Simulation summary

crystal & space group & functional & remark & energy of mixing from Ga4AlSb5 and In4AlSb5 in the Cm structure [meV/atom] \\
\hline
In$_{5}$Ga$_{3}$Al$_{2}$Sb$_{10}$ & Pm & PBEsol+D3 & doubtful: it includes the strain energy of another functional's geometry & 6.243 \\